- Fr2Tl3I5 [C2/m], (010) surface, 7.6 Å film: PET-MAD-S 1.6 (machine-learned potential) surface formation energy 0.2 J/m^2
- HfIrCuAl [F-43m, no. 216]: vdW-DF-cx DOS within ~0.2 eV of E_F 0.596 states/eV per atom, average v_F 4.197 10⁵ m/s